Simulation summary

## orthorhombic AlNaO2 (space group Pna2_1)
r2SCAN+rVV10 results
relative energy of the α-NaFeO2-type form: 5 meV per atom

## chalcopyrite InLiS2
r2SCAN+rVV10 results
relative energy of the α-NaFeO2-type form: 11 meV per atom

## tetragonal SnGeAs2 (space group I-42d)
r2SCAN meta-GGA results
relative energy of the α-NaFeO2-type form: -94 meV per atom

## chalcopyrite ZnGeP2 (space group I-42d)
r2SCAN meta-GGA results
relative energy of the α-NaFeO2-type form: 416 meV per atom

## tetragonal CaGeP2 (space group I-42d)
r2SCAN meta-GGA results
relative energy of the α-NaFeO2-type form: 272 meV per atom